Q: What does LDA give for Mo2C (Pbcn) (at 2.5 GPa) (remark: without LO-TO splitting)?
A: The highest Γ-point phonon frequency is 731 1/cm.

Task: estimate the SevenNet-l3i5+D3(BJ) (machine-learned potential) result for NaCdBO3 (C2/c) (remark: without LO-TO splitting).
Answer: highest Γ-point phonon frequency 1195 1/cm